{"compound": "Mg3ZnS4", "space_group": "R-3m", "system": "on the lattice of Mg3ZnSe4", "method": "r2SCAN", "mean distance to the nearest neighbour [Å]": 2.709, "mean distance from the S site to its 6 nearest neighbours [Å]": 2.718}